Q: What does HSE06 on r2SCAN+rVV10 geometries give for monoclinic (P21/c) HfO2 with Al on 6.25% of the cation sites and Nb on 6.25% of the cation sites (clamped to the polar phase's (001) plane at +2% biaxial strain, in its own lowest orientation, one quasi-random Hf28Al2Nb2O64 cell) (remark: not checked against measurements)?
A: The computed band gap (counting any defect levels) is 4.56 eV.

Q: What does PBE0-D3(BJ)//ωB97X-D3(BJ) give for gaseous Se(CF3)⁺ (triplet, cation of: (trifluoromethyl)selenium) (remark: the singlet is spin-contaminated, so the true gap is probably about twice this)?
A: The electronic energy of the singlet relative to the triplet is 0.43 eV.